Calculated properties

Compound  Case  Functional  Remark  Bader charge of F (ground state) [e]  Bader charge of F (with the core hole, counting its charge) [e]  Adsorbate's gain of Bader electrons with the core hole (which overstates the charge transfer)
bare monoclinic HfO2(-111)  F atom (bonded to Hf of the surface) of reacted SiMe3F (split into C3H9Si (on O) and F (on Hf)), coverage 0.76 per nm²  r²SCAN on r²SCAN+rVV10 geometries  other products may be lower  -0.77  -0.01  0.21